Computed values

DD-RSH-CAM run on ZrHfO4 (Cmmm, #65), point defect Pt_Hf (remark: spin-orbit coupling matters here, and is left out; less sure for a partly filled d or f shell) finished: ε(2+/0) − E_v = 1.40 eV, E_c − ε(2+/0) = 5.12 eV, ε(2-/4-) − E_v = 4.79 eV, E_c − ε(2-/4-) = 1.73 eV
r2SCAN with HSE06 band edges run on zircon (ZrSiO4), point defect B_i (remark: a lower state may be missing; a charge may not be stable; the host's gap may be too narrow) finished: ε(-/2-) − E_v = 5.39 eV, E_c − ε(-/2-) = 1.06 eV, ε(2-/3-) − E_v = 5.56 eV, E_c − ε(2-/3-) = 0.89 eV